At the PBEsol on HSE06 geometries level, the fluorine-nitrogen pair (F(O)–N(O)) in bixbyite In2O3 (charge +1, spin 1/2, about C1 symmetry, nucleus: In with 5 O at 2.09 to 2.21 Å and 1 N at 2.54 Å, 2.54 Å from the atom with the most spin) (remark: the isotropic part lacks core polarization) shows a ¹¹⁵In isotropic hyperfine constant of -158 MHz and a ¹¹⁵In dipolar hyperfine coupling T (A∥ = A_iso + 2T) of 10.5 MHz.